Simulation summary

| Crystal | Symmetry | System | Theory | Volume [Å³ per atom] |
|---|---|---|---|---|
| NiCuSn2 | P63/mmc | no spin | DFT (r2SCAN) | 18.4 |